TASK run on Rb4AuCl3 (space group Cmmm), lattice fixed to that of Rb4AuBr3 finished: calculated bandgap = 5.47 eV
r²SCAN run on TaCrSiC3 (space group P3m1), lattice fixed to that of TaMoSiC3 finished: mean nearest-neighbour (NN) spacing = 1.978 Å, mean Cr-site bond distance (CN = 4) = 2.014 Å